First-principles data

adsorbate-free Cu(111), surface Cu atom (bonded to 9 Cu, and to C of the adsorbate; level with the adsorbate-free surface's top heavy atom; one of 3 alike) beside intact adsorbed C2H5, adsorbed at an areal density of 1.14/nm²
functional: r2SCAN+rVV10
minimum bond distance r_min(Cu–Cu): 2.47 Å
longest Cu–Cu bond: 2.56 Å
Cu–C bond length to the adsorbate: 2.26 Å